At the LAK with a full core hole on r²SCAN geometries level, an O atom (of a hydroxyl; neighbours Zn at 2.00 Å (which has 4 O), In at 2.17 Å (6 O), In at 2.24 Å (6 O); H at 1.020 Å; 1.02 Å from the defect) at interstitial H (charge +1; as a hydroxyl; nearest metals Zn at 2.3 Å, Zn at 2.4 Å, In at 2.4 Å, Zn at 2.4 Å and In at 2.8 Å) in amorphous In-Zn-O with In:Zn = 1:2 (1 eV broadening applied, energy calibrant: measured ZnO peak) (remark: such values missed their lab check; a learned potential made the glass) shows an O K-edge onset energy (σ = 0.25 Mb) of 533.40 eV, an O K-edge absorption centroid position in the 528–548 eV window of 539.59 eV, a position of the 1st of 2 absorption peaks at the O K edge of 535.1 eV and an O K-edge NEXAFS peak energy (2nd peak out of 2) of 539.9 eV.

According to LAK with a full core hole on r²SCAN geometries, an O atom (neighbours Ga at 1.88 Å (which has 4 O), Ga at 1.88 Å (5 O), In at 2.07 Å (5 O); 3.93 Å from the defect) at an O vacancy (charge 0; the missing O was bonded to 2 In, 1 Ga and 1 Zn; nearest metals Zn at 1.5 Å, In at 1.9 Å, Ga at 2.1 Å, In at 3.0 Å and Ga at 3.6 Å) in amorphous InGaZnO4 (cooled at 3 K/ps) (1 eV broadening, energy scale calibrated to ZnO's measured peak) (remark: such values missed their lab check; a learned potential made the glass; includes a lasting rearrangement of the glass) has an O K-edge onset energy (σ = 0.25 Mb) of 532.38 eV, an O K-edge absorption centroid position in the 528–548 eV window of 538.62 eV, a position of the 1st of 2 absorption peaks at the O K edge of 533.5 eV and an O K-edge NEXAFS peak energy (2nd peak out of 2) of 536.9 eV.

According to r²SCAN with half a core hole, an O atom (neighbours Zn at 2.07 Å (which has 4 O), In at 2.12 Å (4 O), In at 2.17 Å (6 O), In at 2.24 Å (6 O)) in amorphous In-Zn-O with In:Zn = 2:1 (non-defective cell, melt-quench realization 1, spectrum broadened by 1 eV, photon energies calibrated using the experimental ZnO peak) (remark: such values missed their lab check; a learned potential made the glass) has an O K-edge onset energy (σ = 0.25 Mb) of 531.56 eV, an O K-edge absorption centroid position in the 528–548 eV window of 538.43 eV, a position of the 1st of 3 absorption peaks at the O K edge of 535.6 eV, an O K-edge NEXAFS peak energy (2nd peak out of 3) of 537.8 eV and an O K-edge photoabsorption peak location (no. 3 of 3) of 543.9 eV.

According to r²SCAN with a full core hole, an O atom (neighbours Ga at 1.89 Å (which has 4 O), Ga at 1.89 Å (4 O), In at 2.27 Å (5 O), Zn at 2.43 Å (5 O)) in amorphous In-Ga-Zn oxide (In:Ga:Zn = 1:4:1) (defect-free, quenched sample 2, 1 eV broadening, energy scale calibrated to ZnO's measured peak) (remark: such values missed their lab check; a learned potential made the glass) has an O K-edge onset energy (σ = 0.25 Mb) of 532.72 eV, an O K-edge absorption centroid position in the 528–548 eV window of 538.27 eV and an energy of the absorption maximum in the single-peaked O K-edge spectrum of 534.7 eV.

At the LAK with a full core hole on r²SCAN geometries level, an O atom (neighbours Zn at 2.02 Å (which has 5 O), In at 2.14 Å (6 O), In at 2.24 Å (5 O), In at 2.29 Å (5 O)) in amorphous In-Zn-O with In:Zn = 5:1 (non-defective cell, melt-quench realization 4, spectrum broadened by 1 eV, photon energies calibrated using the experimental ZnO peak) (remark: such values missed their lab check; a learned potential made the glass) shows an O K-edge onset energy (σ = 0.25 Mb) of 531.57 eV, an O K-edge absorption centroid position in the 528–548 eV window of 538.10 eV, a position of the 1st of 3 absorption peaks at the O K edge of 533.3 eV, an O K-edge NEXAFS peak energy (2nd peak out of 3) of 537.5 eV and an O K-edge photoabsorption peak location (no. 3 of 3) of 542.0 eV.

At the LAK with a full core hole on r²SCAN geometries level, an O atom (of a hydroxyl; neighbours Ga at 1.88 Å (which has 4 O), Ga at 1.88 Å (4 O); H at 1.015 Å; 1.01 Å from the defect) at interstitial H (charge +1; as a hydroxyl; nearest metals Ga at 2.4 Å, Ga at 2.6 Å, Zn at 2.6 Å, Ga at 2.6 Å and Zn at 3.2 Å) in amorphous Ga-Zn-O with Ga:Zn = 2:1 (1 eV broadening applied, energy calibrant: measured ZnO peak) (remark: such values missed their lab check; a learned potential made the glass) shows an O K-edge onset energy (σ = 0.25 Mb) of 534.42 eV, an O K-edge absorption centroid position in the 528–548 eV window of 539.75 eV and an energy of the absorption maximum in the single-peaked O K-edge spectrum of 539.3 eV.

According to r²SCAN with half a core hole, an O atom (of a hydroxyl; neighbours Ga at 1.90 Å (which has 4 O), Zn at 2.00 Å (5 O); H at 1.000 Å; 1.0 Å from the defect) at interstitial H (charge +1; as a hydroxyl; nearest metals Ga at 2.2 Å, Ga at 2.4 Å, Zn at 2.5 Å, In at 3.0 Å and In at 3.0 Å) in non-crystalline In–Ga–Zn oxide with [In]:[Ga]:[Zn] = 3:2:1 (1 eV broadening applied, energy calibrant: measured ZnO peak) (remark: such values missed their lab check; a learned potential made the glass) has an O K-edge onset energy (σ = 0.25 Mb) of 533.63 eV, an O K-edge absorption centroid position in the 528–548 eV window of 540.40 eV, a position of the 1st of 2 absorption peaks at the O K edge of 539.8 eV and an O K-edge NEXAFS peak energy (2nd peak out of 2) of 546.3 eV.

According to LAK with a full core hole on r²SCAN geometries, an O atom (neighbours In at 2.08 Å (which has 5 O), In at 2.15 Å (5 O), In at 2.24 Å (6 O)) in amorphous In-Ga-O with In:Ga = 2:1 (non-defective cell, melt-quench realization 4, spectrum broadened by 1 eV, photon energies calibrated using the experimental ZnO peak) (remark: such values missed their lab check; a learned potential made the glass) has an O K-edge onset energy (σ = 0.25 Mb) of 530.40 eV, an O K-edge absorption centroid position in the 528–548 eV window of 537.82 eV, a position of the 1st of 3 absorption peaks at the O K edge of 532.0 eV, an O K-edge NEXAFS peak energy (2nd peak out of 3) of 536.1 eV and an O K-edge photoabsorption peak location (no. 3 of 3) of 537.6 eV.

At the r²SCAN with half a core hole level, an O atom (neighbours Zn at 1.94 Å (which has 4 O), Zn at 2.01 Å (4 O), Zn at 2.06 Å (4 O), In at 2.17 Å (6 O)) in non-crystalline In–Ga–Zn oxide with [In]:[Ga]:[Zn] = 1:3:2 (non-defective cell, melt-quench realization 8, spectrum broadened by 1 eV, photon energies calibrated using the experimental ZnO peak) (remark: such values missed their lab check; a learned potential made the glass) shows an O K-edge onset energy (σ = 0.25 Mb) of 532.02 eV, an O K-edge absorption centroid position in the 528–548 eV window of 538.64 eV, a position of the 1st of 3 absorption peaks at the O K edge of 533.7 eV, an O K-edge NEXAFS peak energy (2nd peak out of 3) of 535.2 eV and an O K-edge photoabsorption peak location (no. 3 of 3) of 538.6 eV.

According to LAK with a full core hole on r²SCAN geometries, an O atom (neighbours Ga at 1.83 Å (which has 5 O), Ga at 1.92 Å (5 O), In at 2.16 Å (6 O)) in amorphous In-Ga-O with In:Ga = 1:5 (non-defective cell, melt-quench realization 4, spectrum broadened by 1 eV, photon energies calibrated using the experimental ZnO peak) (remark: such values missed their lab check; a learned potential made the glass) has an O K-edge onset energy (σ = 0.25 Mb) of 532.25 eV, an O K-edge absorption centroid position in the 528–548 eV window of 538.90 eV, a position of the 1st of 2 absorption peaks at the O K edge of 533.8 eV and an O K-edge NEXAFS peak energy (2nd peak out of 2) of 539.7 eV.

At the r²SCAN with a full core hole level, the mean spectrum of 8 random O atoms in non-crystalline In–Ga–Zn oxide with [In]:[Ga]:[Zn] = 2:2:1 (non-defective cell, melt-quench realization 8, spectrum broadened by 1 eV, photon energies calibrated using the experimental ZnO peak) (remark: such values missed their lab check; a learned potential made the glass) shows an O K-edge onset energy (σ = 0.25 Mb) of 532.09 eV, an O K-edge absorption centroid position in the 528–548 eV window of 538.55 eV, a position of the 1st of 2 absorption peaks at the O K edge of 534.0 eV and an O K-edge NEXAFS peak energy (2nd peak out of 2) of 538.2 eV.

At the LAK with a full core hole on r²SCAN geometries level, an O atom (neighbours Ga at 1.88 Å (which has 5 O), Ga at 2.01 Å (5 O), Zn at 2.02 Å (4 O), Zn at 2.30 Å (4 O)) in amorphous Ga-Zn oxide (Ga:Zn = 5:1) (defect-free, quenched sample 5, 1 eV broadening, energy scale calibrated to ZnO's measured peak) (remark: such values missed their lab check; a learned potential made the glass) shows an O K-edge onset energy (σ = 0.25 Mb) of 532.44 eV, an O K-edge absorption centroid position in the 528–548 eV window of 538.55 eV, a position of the 1st of 3 absorption peaks at the O K edge of 534.4 eV, an O K-edge NEXAFS peak energy (2nd peak out of 3) of 537.6 eV and an O K-edge photoabsorption peak location (no. 3 of 3) of 541.6 eV.